Formula; Symmetry; Theory; Calculated bandgap [eV]
TaVSiC3; P3m1, trigonal; HSE06; 0.00